DFT results

In4AlAsSb4 (R3m) was studied in DFT-r2SCAN, where its formation energy equals -0.3 eV per atom.
KTlS (P3m1) was studied in DFT-r2SCAN, where its formation energy equals -0.9 eV per atom.
AgGaSnS4 (I-4) was studied in DFT-r2SCAN, where its formation energy equals -0.6 eV per atom.
LiAgRuH6 (P-6m2) was studied in DFT-r2SCAN, where its formation energy equals 0.2 eV per atom.
Within MACE-MPA-0 (machine-learned potential), rubidium dibromoiodate (P63/mmc) is found to have a formation energy of -1.1 eV per atom.
KBaBi (F-43m) was studied in r2SCAN+D4, where its formation energy equals -0.9 eV per atom.
Within PET-MAD-S 1.6 (machine-learned potential), Ti2S (P-3m1) is found to have a formation energy of -1.2 eV per atom.
Within DFT-r2SCAN, MgZnSeTe (Cc) is found to have a formation energy of -1.0 eV per atom.
Within PET-OMat-S (machine-learned potential), Sc6Co3NiZn2 (I4mm) is found to have a formation energy of -0.4 eV per atom.
Rb2TeSOF4 (Cm) was studied in DFT-PBEsol, where its formation energy equals -1.9 eV per atom.
Within RPA@r2SCAN, Cr3PtN (Pm-3m) (remark: not the ground state; doubtful) is found to have a formation energy of -0.4 eV per atom.
lithium zinc orthophosphate (I-4) was studied in AM05, where its formation energy equals -2.1 eV per atom.